- C2NaO6Y (space group C2/c, no. 15): r²SCAN volume per atom 12.2 A^3/atom